Calculated properties

With ωB97M-V//r2SCAN+rVV10 with a CCSD(T) cluster correction, we obtain for the etch step (*O)SiF3 + HF(g) + NH3(g) → *OH + NH3(g) + SiF4(g) (HF breaking the last Si-O back bond, with NH3 as the proton's relay; once the site has reacted with 2 HF) on hydroxylated (101) surface of α-cristobalite SiO$_2$ with 4.9 single silanol groups nm⁻² (A = 1.63 nm² per surface cell) (remark: r2SCAN+rVV10 missed its lab check on barriers; a higher saddle may lie on the way; a lower path may exist) an activation energy E$_a$, referenced to the adsorbed state of 0.87 eV, a ΔE$_{TS}$ (relative to the separated reactants) of -0.72 eV, a reverse activation energy from an intermediate of 0.54 eV and a largest cumulative energy rise from any state to a later one on the reaction and desorption pathway of 1.50 eV.